{"compound": "AsAu2Ca2Sb", "space_group": "P3m1", "system": "(11-20) face, film thickness 4.5 Å", "method": "HSE06", "calculated band gap [eV]": 1.08}
{"compound": "CoFeNi3Pt3", "space_group": "C2/m", "method": "HSE06", "bulk modulus [GPa]": 182}